Calculated properties

Task: estimate the DFT-r2SCAN result for S diffusion along the Σ3 (111)[1-10] symmetric tilt grain boundary in fcc Ir (remark: this method missed its lab check; the defect probably lies lower away from the boundary).
Answer: E(S interstitial or interstitialcy) − E(most stable S state there) 2.40 eV